First-principles data

[LAK on r2SCAN geometries] amorphous In-Ga oxide (In:Ga = 2:1), Ga atom (bonded to 4 O at 1.80 to 1.89 Å) (the higher in coupling of 2 such), defect-free, quenched sample 6 (remark: such values missed their lab check; a learned potential made the glass): nuclear quadrupole coupling constant C_Q of ⁷¹Ga = 21.4 MHz
[LAK on r2SCAN geometries] Ga-Zn-O in the amorphous phase (Ga:Zn at. ratio 1:5), Ga atom (bonded to 5 O; 3.75 Å from the defect) at an O vacancy holding one H (charge +1; as H on metal; the missing O was bonded to 1 Ga and 3 Zn; nearest metals Zn at 1.9 Å, Ga at 2.0 Å, Zn at 2.0 Å, Zn at 2.4 Å and Zn at 3.1 Å) (remark: such values missed their lab check; a learned potential made the glass): nuclear quadrupole coupling constant C_Q of ⁷¹Ga = 9.1 MHz
[r²SCAN] Ga-Zn-O in the amorphous phase (Ga:Zn at. ratio 1:1), Ga atom (bonded to 4 O; 3.84 Å from the defect) at an O vacancy holding one H (charge +1; as H on metal; the missing O was bonded to 2 Ga and 1 Zn; nearest metals Ga at 1.8 Å, Zn at 2.0 Å, Ga at 3.1 Å, Ga at 3.5 Å and Zn at 3.6 Å) (remark: such values missed their lab check; a learned potential made the glass): nuclear quadrupole coupling constant C_Q of ⁷¹Ga = 17.4 MHz, electric field gradient asymmetry parameter = 0.17
[r²SCAN] amorphous mixed oxide of indium, gallium and zinc in the atomic proportions 3:2:1, Ga atom (bonded to 5 O; 3.70 Å from the defect) at an O vacancy holding one H (charge +1; as H on metal; the missing O was bonded to 2 In and 1 Ga; nearest metals Ga at 1.8 Å, In at 2.2 Å, In at 2.3 Å, In at 3.6 Å and Ga at 3.7 Å) (remark: such values missed their lab check; a learned potential made the glass): nuclear quadrupole coupling constant C_Q of ⁷¹Ga = 15.7 MHz, electric field gradient asymmetry parameter = 0.57
[r²SCAN] amorphous mixed oxide of indium, gallium and zinc in the atomic proportions 1:4:1, Ga atom (bonded to 4 O; 2.40 Å from the defect) at an O vacancy holding two H (charge 0; as two H on metals; the missing O was bonded to 1 In, 1 Ga and 1 Zn; nearest metals Ga at 1.7 Å, Zn at 2.1 Å, In at 2.3 Å, Ga at 3.3 Å and Ga at 3.7 Å) (remark: such values missed their lab check; a learned potential made the glass): nuclear quadrupole coupling constant C_Q of ⁷¹Ga = 11.7 MHz, electric field gradient asymmetry parameter = 0.09
[r2SCAN with semicore states] In-Ga-O in the amorphous phase (In:Ga at. ratio 1:5), Ga atom (bonded to 4 O at 1.81 to 1.92 Å), defect-free quenched configuration #7 (remark: such values missed their lab check; a learned potential made the glass): nuclear quadrupole coupling constant C_Q of ⁷¹Ga = 19.4 MHz
[HSE06 on r2SCAN geometries] amorphous Ga₂O₃ (a-Ga₂O₃), Ga atom (bonded to 5 O; 2.48 Å from the defect) at interstitial H (charge +1; as a hydroxyl; nearest metals Ga at 2.5 Å, Ga at 2.5 Å, Ga at 2.8 Å, Ga at 2.9 Å and Ga at 3.2 Å) (remark: such values missed their lab check; a learned potential made the glass; includes a lasting rearrangement of the glass): nuclear quadrupole coupling constant C_Q of ⁷¹Ga = -9.7 MHz
[r²SCAN] amorphous InGaZnO4, Ga atom (with a share of the trapped electrons; neighbours O at 1.84, 1.97 and 2.02 Å; nearest metal Zn at 2.58 Å; 1.48 Å from the defect) at an O vacancy with one H 2.3 Å away (charge -1; as H on metal; the missing O was bonded to 1 In and 2 Ga; the metals nearest to the vacant site are Ga at 1.5 Å, Zn at 1.6 Å, Zn at 2.3 Å, Ga at 2.5 Å and Ga at 3.0 Å) (remark: such values missed their lab check; a learned potential made the glass; metals trap two of the electrons, and in HSE06 such forms are almost never as stable as charge +1): nuclear quadrupole coupling constant C_Q of ⁷¹Ga = -29.6 MHz, electric field gradient asymmetry parameter = 0.56
[r²SCAN] amorphous mixed oxide of indium, gallium and zinc in the atomic proportions 3:1:2, Ga atom (neighbours O at 1.82, 1.89, 2.00 and 2.20 Å; H at 1.64 Å; nearest metal In at 3.00 Å; 1.64 Å from the defect) at an O vacancy with one H 2.0 Å away (charge -1; as H on metal; the missing O was bonded to 3 In; the metals nearest to the vacant site are In at 1.7 Å, In at 1.7 Å, In at 2.2 Å, Ga at 3.6 Å and Ga at 3.6 Å) (remark: such values missed their lab check; a learned potential made the glass; metals trap two of the electrons, and in HSE06 such forms are almost never as stable as charge +1): nuclear quadrupole coupling constant C_Q of ⁷¹Ga = 27.1 MHz, electric field gradient asymmetry parameter = 0.51
[LAK on r2SCAN geometries] Ga-Zn-O in the amorphous phase (Ga:Zn at. ratio 5:1), Ga atom (bonded to 4 O; 3.89 Å from the defect) at interstitial H (charge -1; as H on metal; nearest metals Ga at 1.6 Å, Ga at 2.6 Å, Ga at 2.7 Å, Ga at 2.8 Å and Zn at 2.9 Å) (remark: such values missed their lab check; a learned potential made the glass; usually not the lowest form at this charge): nuclear quadrupole coupling constant C_Q of ⁷¹Ga = 10.1 MHz
[LAK on r2SCAN geometries] In-Ga-O in the amorphous phase (In:Ga at. ratio 3:1), Ga atom (bonded to 4 O at 1.82 to 1.88 Å), defect-free quenched configuration #6 (remark: such values missed their lab check; a learned potential made the glass): nuclear quadrupole coupling constant C_Q of ⁷¹Ga = 11.8 MHz
[LAK on r2SCAN geometries] In-Ga-O in the amorphous phase (In:Ga at. ratio 1:1), Ga atom (bonded to 4 O; to 5 O without the defect; 2.28 Å from the defect) at an O vacancy holding two H (charge +2; as one H on metal and a hydroxyl; the missing O was bonded to 2 In and 2 Ga; nearest metals Ga at 2.0 Å, In at 2.3 Å, Ga at 2.3 Å, In at 3.0 Å and In at 3.3 Å) (remark: such values missed their lab check; a learned potential made the glass; the sign means little, as η is near 1): nuclear quadrupole coupling constant C_Q of ⁷¹Ga = 18.1 MHz
[LAK on r2SCAN geometries] amorphous mixed oxide of indium, gallium and zinc in the atomic proportions 1:3:6, Ga atom (bonded to 4 O; to 5 O without the defect; 3.35 Å from the defect) at interstitial H (charge -1; as H on metal; nearest metals Zn at 1.7 Å, Zn at 1.7 Å, Ga at 2.9 Å, Zn at 3.1 Å and Ga at 3.4 Å) (remark: such values missed their lab check; a learned potential made the glass; usually not the lowest form at this charge; the sign means little, as η is near 1): nuclear quadrupole coupling constant C_Q of ⁷¹Ga = -27.9 MHz
[r²SCAN] Ga-Zn-O in the amorphous phase (Ga:Zn at. ratio 2:1), Ga atom (bonded to 4 O; 3.66 Å from the defect) at an O vacancy with two H 3.4 and 5.8 Å away (charge +2; as one H on metal and a hydroxyl; the missing O was bonded to 2 Ga and 1 Zn; the metals nearest to the vacant site are Ga at 1.7 Å, Ga at 2.0 Å, Zn at 2.2 Å, Ga at 3.3 Å and Zn at 3.4 Å) (remark: such values missed their lab check; a learned potential made the glass; includes a lasting rearrangement of the glass): nuclear quadrupole coupling constant C_Q of ⁷¹Ga = 20.2 MHz, electric field gradient asymmetry parameter = 0.46
[r²SCAN] amorphous mixed oxide of indium, gallium and zinc in the atomic proportions 2:1:3, Ga atom (bonded to 4 O; 3.15 Å from the defect) at an O vacancy holding one H (charge -1; as H on metal; the missing O was bonded to 2 In, 1 Ga and 1 Zn; nearest metals In at 2.0 Å, In at 2.2 Å, Zn at 2.5 Å, Ga at 3.0 Å and Zn at 3.1 Å) (remark: such values missed their lab check; a learned potential made the glass; metals trap two of the electrons, and in HSE06 such forms are almost never as stable as charge +1): nuclear quadrupole coupling constant C_Q of ⁷¹Ga = 18.9 MHz, electric field gradient asymmetry parameter = 0.61
[LAK on r2SCAN geometries] In-Ga-O in the amorphous phase (In:Ga at. ratio 1:2), Ga atom (neighbours O at 1.83, 1.84 and 1.87 Å; H at 1.62 Å; nearest metal Ga at 3.00 Å; 1.44 Å from the defect) at an O vacancy holding one H (charge -1; as H on metal; the missing O was bonded to 1 In and 3 Ga; nearest metals Ga at 1.4 Å, Ga at 2.0 Å, Ga at 2.3 Å, In at 3.1 Å and Ga at 3.3 Å) (remark: such values missed their lab check; a learned potential made the glass; metals trap two of the electrons, and in HSE06 such forms are almost never as stable as charge +1): nuclear quadrupole coupling constant C_Q of ⁷¹Ga = -20.4 MHz, electric field gradient asymmetry parameter = 0.65